DFT results

Within r2SCAN, a chlorine dopant on a nitrogen site (next to 3 Hf and 3 Zr) in HfZr2N3 in P-3m1 (substituted fraction x = 1/12) is found to have a near-Fermi-level density of states (DOS, window half-width ≈ 0.4 eV) of 0.320 states/eV per atom.